Computed values

Li4IrO4 [I4/m] was studied in HSE06, on the structure from r²SCAN, where its optical permittivity ε$_{opt}$ equals 3.72.